DFT results

Q: What does GGA-PBE give for PbMgSe2 (P3m1) (on the lattice of PbCdSe2)?
A: The softest optical mode frequency at q = 0 (negative if unstable) is 31.42 1/cm.

Q: What does MACE-MPA-0 (machine-learned potential) give for Zr2LaKO6 (P4/mmm)?
A: The softest optical mode frequency at q = 0 (negative if unstable) is -95.97 1/cm.

Q: What does r²SCAN+D3(BJ)-ATM give for WS2 (P63/mmc) (+2.4% biaxial strain in the (0001) plane, other dimensions held)?
A: The softest optical mode frequency at q = 0 (negative if unstable) is 21.50 1/cm.

Q: What does PET-OMAD-S (machine-learned potential) give for Ta2Pb3O8 (C2)?
A: The softest optical mode frequency at q = 0 (negative if unstable) is 29.09 1/cm.

Q: What does DFT-LDA give for Al3Ag (P4/mmm) (-3% biaxial strain in the (001) plane)?
A: The softest optical mode frequency at q = 0 (negative if unstable) is 76.29 1/cm.

Task: estimate the DFT-LDA result for CuCdCa2S4 (P4/mmm).
Answer: softest optical mode frequency at q = 0 (negative if unstable) -113.3 1/cm

Q: What does SevenNet-l3i5 (machine-learned potential) give for InCu2ScO4 (P-3m1)?
A: The softest optical mode frequency at q = 0 (negative if unstable) is 45.08 1/cm.

Q: What does r2SCAN meta-GGA give for AlScBN3 (P3m1) (on the lattice of GaAlBN3)?
A: The softest optical mode frequency at q = 0 (negative if unstable) is -87.12 1/cm.

Task: estimate the r2SCAN meta-GGA result for AlScN2 (P4/mmm) (-0.8% biaxial strain in the (110) plane).
Answer: softest optical mode frequency at q = 0 (negative if unstable) 124.2 1/cm

Q: What does SCAN give for rhombohedral GeTe?
A: The softest optical mode frequency at q = 0 (negative if unstable) is 77.30 1/cm.

Q: What does PET-OMat-S (machine-learned potential) give for Ni3PtFe4 (C2/m)?
A: The softest optical mode frequency at q = 0 (negative if unstable) is 116.9 1/cm.

Q: What does MACE-MPA-0 (machine-learned potential) give for Ga4AlIn3As8 (R3m)?
A: The softest optical mode frequency at q = 0 (negative if unstable) is 41.38 1/cm.

Task: estimate the RPBE result for CuPt-ordered GaInP2.
Answer: softest optical mode frequency at q = 0 (negative if unstable) 65.86 1/cm

Q: What does SevenNet-l3i5 (machine-learned potential) give for ZrHfO4 (Cmmm)?
A: The softest optical mode frequency at q = 0 (negative if unstable) is 109.0 1/cm.

Q: What does GGA-PBE give for a freestanding sheet of NbO2?
A: The softest optical mode frequency at q = 0 (negative if unstable) is 204.5 1/cm.

Task: estimate the SevenNet-0+D3(BJ) (machine-learned potential) result for TiZrS2Se2 (P3m1) (-3% biaxial strain in the (0001) plane).
Answer: softest optical mode frequency at q = 0 (negative if unstable) 31.60 1/cm

Task: estimate the PET-MAD-S 1.6 (machine-learned potential) result for Mo3W2Nb (C2/m).
Answer: softest optical mode frequency at q = 0 (negative if unstable) 137.3 1/cm

Task: estimate the GGA-PBE result for HfGeO4 (P-4m2) (remark: doubtful).
Answer: softest optical mode frequency at q = 0 (negative if unstable) 15.41 1/cm, orientationally averaged electronic relative permittivity ε_r,∞ 5.879 and long-wavelength index of refraction (isotropic average) 2.425

Q: What does SevenNet-0 (machine-learned potential) give for SiSnGe2O8 (P2/m)?
A: The softest optical mode frequency at q = 0 (negative if unstable) is 135.4 1/cm.

Q: What does vdW-DF give for cubic SrTiO3 (Pm-3m) (+2% uniaxial strain along [001], other dimensions held)?
A: The softest optical mode frequency at q = 0 (negative if unstable) is -237.5 1/cm.

Task: estimate the GGA-PBE result for Fe2Ni (Fm-3m).
Answer: softest optical mode frequency at q = 0 (negative if unstable) 183.8 1/cm

Q: What does PET-OMat-S (machine-learned potential) give for Al2W3Ti3C4 (P3m1)?
A: The softest optical mode frequency at q = 0 (negative if unstable) is 54.84 1/cm.

Q: What does GGA-PBEsol give for InScYN3 (P3m1)?
A: The softest optical mode frequency at q = 0 (negative if unstable) is 67.61 1/cm, the orientationally averaged electronic relative permittivity ε_r,∞ is 9.525 and the long-wavelength index of refraction (isotropic average) is 3.086.

Task: estimate the r2SCAN meta-GGA result for L12 Au3Ni.
Answer: softest optical mode frequency at q = 0 (negative if unstable) 83.86 1/cm